Formula; Symmetry; Functional; Remark; Result
FeRu3; C2/m; MACE-MPA-0 (machine-learned potential); not the ground state; lowest zone-center optical phonon frequency (negative if imaginary) 92.89 cm⁻¹
MgLaAgAu; R3m; PET-MAD-S 1.6 (machine-learned potential); -; ΔE_f -0.55 eV per atom
ZrSn2O6; P-31m; DFT-PBEsol; -; "Hill-averaged shear modulus G_H 94.89 GPa; modulus of elasticity (Hill average) 244.6 GPa; elastic tensor component C11 337.0 GPa; elastic tensor component C12 156.1 GPa; elastic tensor component C13 142.1 GPa"
LaYSiSe; R3m; DFT (LDA); -; "DOS near E_F (about ±0.2 eV) 0.297 states/eV per atom; ⟨v_F⟩ 3.964 10⁵ m/s"